Simulation summary

BEEF-vdW gives the point defect Nb_Hf (site 5 of 5) in Hf5Se7Te3 (space group P3m1) (1-in-15 replacement) (remark: doubtful: it includes the strain energy of another functional's geometry) a ΔE_sub of 1.7 eV. LDA predicts that the point defect Nb_i (q = 0) in NbZr2Hf2S10 (space group P-3m1) (periodic cell with 45 atoms) has an electronic DOS in a window of about ±0.4 eV centered on the Fermi energy of 0.372 states/eV per atom. GGA-PBEsol predicts that a (100) film of RuIn3 (about 7 Å thick, with Cd for the outermost In) has a vacuum work function of 3.9 eV. HSE predicts that the (10-10) surface of InPdBa (space group P-62m) (13.4 Å slab) has a calculated energy gap of 0.0 eV.